1. SrCd2UO6 (R3): r2SCAN shifted to the HSE06 gap direct-transition absorption onset at α = 1 × 10⁴ cm⁻¹ 3.90 eV, computed onset energy in excess of the band gap E_g 0.08 eV, direct-transition absorption onset at α = 10 × 10⁴ cm⁻¹ 4.61 eV, direct-transition absorption coefficient α(589 nm) 0.00 per μm, ideal PCE at 0.5 μm absorber thickness (direct transitions only) 0.1 %
2. TlAcI4 (C2/m): r2SCAN+rVV10 shifted to the HSE06 gap direct-transition absorption onset at α = 1 × 10⁴ cm⁻¹ 4.05 eV, computed onset energy in excess of the band gap E_g 0.98 eV, direct-transition absorption onset at α = 10 × 10⁴ cm⁻¹ 4.35 eV, direct-transition absorption coefficient α(589 nm) 0.00 per μm, ideal PCE at 0.5 μm absorber thickness (direct transitions only) 1.0 %
3. LiUNbO6 (P21/c): r2SCAN shifted to the HSE06 gap with spin–orbit coupling direct-transition absorption onset at α = 1 × 10⁴ cm⁻¹ 3.68 eV, computed onset energy in excess of the band gap E_g 0.23 eV, direct-transition absorption onset at α = 10 × 10⁴ cm⁻¹ 3.96 eV, direct-transition absorption coefficient α(589 nm) 0.00 per μm, ideal PCE at 0.5 μm absorber thickness (direct transitions only) 0.7 %
4. C19H13BrOS (P-1): r2SCAN+rVV10 shifted to the HSE06 gap direct-transition absorption onset at α = 1 × 10⁴ cm⁻¹ 3.25 eV, computed onset energy in excess of the band gap E_g 0.07 eV, direct-transition absorption onset at α = 10 × 10⁴ cm⁻¹ 3.25 eV, direct-transition absorption coefficient α(589 nm) 0.00 per μm, ideal PCE at 0.5 μm absorber thickness (direct transitions only) 2.5 %
5. Ba5Y2Al2ZrO13 (P63/mmc): r2SCAN shifted to the HSE06 gap direct-transition absorption onset at α = 1 × 10⁴ cm⁻¹ 4.37 eV, computed onset energy in excess of the band gap E_g 0.43 eV, direct-transition absorption onset at α = 10 × 10⁴ cm⁻¹ 6.15 eV, direct-transition absorption coefficient α(589 nm) 0.00 per μm, ideal PCE at 0.5 μm absorber thickness (direct transitions only) 0.0 %
6. C12H23NO6 (P1): r2SCAN+rVV10 shifted to the HSE06 gap direct-transition absorption onset at α = 1 × 10⁴ cm⁻¹ 6.26 eV, computed onset energy in excess of the band gap E_g 0.05 eV, direct-transition absorption onset at α = 10 × 10⁴ cm⁻¹ 7.09 eV, direct-transition absorption coefficient α(589 nm) 0.00 per μm, ideal PCE at 0.5 μm absorber thickness (direct transitions only) 0.0 %
7. KAgCO3 (Pcca): r2SCAN shifted to the HSE06 gap direct-transition absorption onset at α = 1 × 10⁴ cm⁻¹ 4.70 eV, computed onset energy in excess of the band gap E_g 0.91 eV, direct-transition absorption onset at α = 10 × 10⁴ cm⁻¹ 4.92 eV, direct-transition absorption coefficient α(589 nm) 0.00 per μm, ideal PCE at 0.5 μm absorber thickness (direct transitions only) 0.0 %
8. Cs5TlCl6 (C2/m): r2SCAN shifted to the HSE06 gap with spin–orbit coupling direct-transition absorption onset at α = 1 × 10⁴ cm⁻¹ 5.17 eV, computed onset energy in excess of the band gap E_g 0.00 eV, direct-transition absorption onset at α = 10 × 10⁴ cm⁻¹ 5.17 eV, direct-transition absorption coefficient α(589 nm) 0.00 per μm, ideal PCE at 0.5 μm absorber thickness (direct transitions only) 0.0 %
9. K2Pb(CO3)2 (R-3m): r2SCAN shifted to the HSE06 gap with spin–orbit coupling direct-transition absorption onset at α = 1 × 10⁴ cm⁻¹ 4.54 eV, computed onset energy in excess of the band gap E_g 0.23 eV, direct-transition absorption onset at α = 10 × 10⁴ cm⁻¹ 4.61 eV, direct-transition absorption coefficient α(589 nm) 0.00 per μm, ideal PCE at 0.5 μm absorber thickness (direct transitions only) 0.0 %
10. RbLi2TeI (I4mm): r2SCAN+rVV10 shifted to the HSE06 gap direct-transition absorption onset at α = 1 × 10⁴ cm⁻¹ 3.69 eV, computed onset energy in excess of the band gap E_g 0.20 eV, direct-transition absorption onset at α = 10 × 10⁴ cm⁻¹ 4.54 eV, direct-transition absorption coefficient α(589 nm) 0.00 per μm, ideal PCE at 0.5 μm absorber thickness (direct transitions only) 0.6 %
11. Pt(IO3)4 (P-1): r2SCAN+rVV10 shifted to the HSE06 gap direct-transition absorption onset at α = 1 × 10⁴ cm⁻¹ 3.56 eV, computed onset energy in excess of the band gap E_g 0.20 eV, direct-transition absorption onset at α = 10 × 10⁴ cm⁻¹ 4.09 eV, direct-transition absorption coefficient α(589 nm) 0.00 per μm, ideal PCE at 0.5 μm absorber thickness (direct transitions only) 1.0 %
12. CsBe2VF8 (R-3): r2SCAN+U shifted to the HSE06 gap direct-transition absorption onset at α = 1 × 10⁴ cm⁻¹ 6.15 eV, computed onset energy in excess of the band gap E_g 2.34 eV, direct-transition absorption onset at α = 10 × 10⁴ cm⁻¹ 7.44 eV, direct-transition absorption coefficient α(589 nm) 0.00 per μm, ideal PCE at 0.5 μm absorber thickness (direct transitions only) 0.0 %
13. KAg2PuCl6 (R-3): r2SCAN+rVV10 shifted to the HSE06 gap direct-transition absorption onset at α = 1 × 10⁴ cm⁻¹ 4.93 eV, computed onset energy in excess of the band gap E_g 1.41 eV, direct-transition absorption onset at α = 10 × 10⁴ cm⁻¹ 4.98 eV, direct-transition absorption coefficient α(589 nm) 0.00 per μm, ideal PCE at 0.5 μm absorber thickness (direct transitions only) 0.3 %
14. Gd3BiO4Cl4 (Amm2): r2SCAN shifted to the HSE06 gap direct-transition absorption onset at α = 1 × 10⁴ cm⁻¹ 5.49 eV, computed onset energy in excess of the band gap E_g 0.30 eV, direct-transition absorption onset at α = 10 × 10⁴ cm⁻¹ 5.87 eV, direct-transition absorption coefficient α(589 nm) 0.00 per μm, ideal PCE at 0.5 μm absorber thickness (direct transitions only) 0.0 %
15. Rb2Au2SeS (Amm2): r2SCAN+rVV10 shifted to the HSE06 gap direct-transition absorption onset at α = 1 × 10⁴ cm⁻¹ 3.34 eV, computed onset energy in excess of the band gap E_g 0.56 eV, direct-transition absorption onset at α = 10 × 10⁴ cm⁻¹ 3.70 eV, direct-transition absorption coefficient α(589 nm) 0.00 per μm, ideal PCE at 0.5 μm absorber thickness (direct transitions only) 2.2 %
16. CsICl4 (C2/c): r2SCAN+rVV10 shifted to the HSE06 gap direct-transition absorption onset at α = 1 × 10⁴ cm⁻¹ 3.74 eV, computed onset energy in excess of the band gap E_g 0.26 eV, direct-transition absorption onset at α = 10 × 10⁴ cm⁻¹ 4.27 eV, direct-transition absorption coefficient α(589 nm) 0.00 per μm, ideal PCE at 0.5 μm absorber thickness (direct transitions only) 0.5 %
17. K3NpBr6 (P21/c): r2SCAN+rVV10 shifted to the HSE06 gap direct-transition absorption onset at α = 1 × 10⁴ cm⁻¹ 4.95 eV, computed onset energy in excess of the band gap E_g 1.15 eV, direct-transition absorption onset at α = 10 × 10⁴ cm⁻¹ 5.02 eV, direct-transition absorption coefficient α(589 nm) 0.00 per μm, ideal PCE at 0.5 μm absorber thickness (direct transitions only) 0.0 %
18. Cs2TcCl2F4 (C2/m): r2SCAN+rVV10 shifted to the HSE06 gap direct-transition absorption onset at α = 1 × 10⁴ cm⁻¹ 3.93 eV, computed onset energy in excess of the band gap E_g 0.01 eV, direct-transition absorption onset at α = 10 × 10⁴ cm⁻¹ 5.51 eV, direct-transition absorption coefficient α(589 nm) 0.00 per μm, ideal PCE at 0.5 μm absorber thickness (direct transitions only) 0.0 %
19. C4H6N4O7 (P-1): r2SCAN+rVV10 shifted to the HSE06 gap direct-transition absorption onset at α = 1 × 10⁴ cm⁻¹ 3.49 eV, computed onset energy in excess of the band gap E_g 0.03 eV, direct-transition absorption onset at α = 10 × 10⁴ cm⁻¹ 4.85 eV, direct-transition absorption coefficient α(589 nm) 0.00 per μm, ideal PCE at 0.5 μm absorber thickness (direct transitions only) 1.0 %
20. SbP5O14 (Pnma): r2SCAN shifted to the HSE06 gap direct-transition absorption onset at α = 1 × 10⁴ cm⁻¹ 6.43 eV, computed onset energy in excess of the band gap E_g 0.10 eV, direct-transition absorption onset at α = 10 × 10⁴ cm⁻¹ 6.43 eV, direct-transition absorption coefficient α(589 nm) 0.00 per μm, ideal PCE at 0.5 μm absorber thickness (direct transitions only) 0.0 %
21. C5H5N5 (P21/c): r2SCAN+rVV10 shifted to the HSE06 gap direct-transition absorption onset at α = 1 × 10⁴ cm⁻¹ 5.25 eV, computed onset energy in excess of the band gap E_g 0.16 eV, direct-transition absorption onset at α = 10 × 10⁴ cm⁻¹ 5.35 eV, direct-transition absorption coefficient α(589 nm) 0.00 per μm, ideal PCE at 0.5 μm absorber thickness (direct transitions only) 0.0 %
22. FrLuO2 (P63/mmc): r2SCAN shifted to the HSE06 gap direct-transition absorption onset at α = 1 × 10⁴ cm⁻¹ 4.28 eV, computed onset energy in excess of the band gap E_g 0.48 eV, direct-transition absorption onset at α = 10 × 10⁴ cm⁻¹ 5.28 eV, direct-transition absorption coefficient α(589 nm) 0.00 per μm, ideal PCE at 0.5 μm absorber thickness (direct transitions only) 0.0 %
23. C13H14N4S (Pc): r2SCAN+rVV10 shifted to the HSE06 gap direct-transition absorption onset at α = 1 × 10⁴ cm⁻¹ 4.15 eV, computed onset energy in excess of the band gap E_g 0.00 eV, direct-transition absorption onset at α = 10 × 10⁴ cm⁻¹ 4.16 eV, direct-transition absorption coefficient α(589 nm) 0.00 per μm, ideal PCE at 0.5 μm absorber thickness (direct transitions only) 0.0 %
24. Na2Ni(NH3)2(NH2)4 (I4/m): r2SCAN+rVV10 shifted to the HSE06 gap direct-transition absorption onset at α = 1 × 10⁴ cm⁻¹ 3.96 eV, computed onset energy in excess of the band gap E_g 0.36 eV, direct-transition absorption onset at α = 10 × 10⁴ cm⁻¹ 5.57 eV, direct-transition absorption coefficient α(589 nm) 0.00 per μm, ideal PCE at 0.5 μm absorber thickness (direct transitions only) 0.1 %
25. Na4TlRh3O8 (R-3m): r2SCAN shifted to the HSE06 gap direct-transition absorption onset at α = 1 × 10⁴ cm⁻¹ 3.32 eV, computed onset energy in excess of the band gap E_g 0.39 eV, direct-transition absorption onset at α = 10 × 10⁴ cm⁻¹ 3.58 eV, direct-transition absorption coefficient α(589 nm) 0.00 per μm, ideal PCE at 0.5 μm absorber thickness (direct transitions only) 2.1 %
26. YBiSn2O7 (Imma): r2SCAN shifted to the HSE06 gap direct-transition absorption onset at α = 1 × 10⁴ cm⁻¹ 4.63 eV, computed onset energy in excess of the band gap E_g 0.44 eV, direct-transition absorption onset at α = 10 × 10⁴ cm⁻¹ 4.86 eV, direct-transition absorption coefficient α(589 nm) 0.00 per μm, ideal PCE at 0.5 μm absorber thickness (direct transitions only) 0.0 %
27. La3ScSe6 (Cmc21): r2SCAN+rVV10 shifted to the HSE06 gap direct-transition absorption onset at α = 1 × 10⁴ cm⁻¹ 2.78 eV, computed onset energy in excess of the band gap E_g 0.04 eV, direct-transition absorption onset at α = 10 × 10⁴ cm⁻¹ 3.24 eV, direct-transition absorption coefficient α(589 nm) 0.00 per μm, ideal PCE at 0.5 μm absorber thickness (direct transitions only) 7.4 %
28. TlCeNiF6 (P-31c): r2SCAN+U shifted to the HSE06 gap direct-transition absorption onset at α = 1 × 10⁴ cm⁻¹ 6.02 eV, computed onset energy in excess of the band gap E_g 1.90 eV, direct-transition absorption onset at α = 10 × 10⁴ cm⁻¹ 7.75 eV, direct-transition absorption coefficient α(589 nm) 0.00 per μm, ideal PCE at 0.5 μm absorber thickness (direct transitions only) 0.0 %
29. Ba2LuUO6 (I4/m): r2SCAN+U shifted to the HSE06 gap direct-transition absorption onset at α = 1 × 10⁴ cm⁻¹ 5.36 eV, computed onset energy in excess of the band gap E_g 1.30 eV, direct-transition absorption onset at α = 10 × 10⁴ cm⁻¹ 5.54 eV, direct-transition absorption coefficient α(589 nm) 0.00 per μm, ideal PCE at 0.5 μm absorber thickness (direct transitions only) 0.0 %
30. RbPuO3(SeO3) (P1): r2SCAN shifted to the HSE06 gap direct-transition absorption onset at α = 1 × 10⁴ cm⁻¹ 2.98 eV, computed onset energy in excess of the band gap E_g 0.01 eV, direct-transition absorption onset at α = 10 × 10⁴ cm⁻¹ 3.19 eV, direct-transition absorption coefficient α(589 nm) 0.00 per μm, ideal PCE at 0.5 μm absorber thickness (direct transitions only) 4.7 %
31. ZnV2O6 (Amm2): r2SCAN shifted to the HSE06 gap direct-transition absorption onset at α = 1 × 10⁴ cm⁻¹ 3.66 eV, computed onset energy in excess of the band gap E_g 0.35 eV, direct-transition absorption onset at α = 10 × 10⁴ cm⁻¹ 3.94 eV, direct-transition absorption coefficient α(589 nm) 0.00 per μm, ideal PCE at 0.5 μm absorber thickness (direct transitions only) 0.9 %
32. C14H8N2 (C2/c): r2SCAN+rVV10 shifted to the HSE06 gap direct-transition absorption onset at α = 1 × 10⁴ cm⁻¹ 3.87 eV, computed onset energy in excess of the band gap E_g 0.21 eV, direct-transition absorption onset at α = 10 × 10⁴ cm⁻¹ 3.91 eV, direct-transition absorption coefficient α(589 nm) 0.00 per μm, ideal PCE at 0.5 μm absorber thickness (direct transitions only) 0.1 %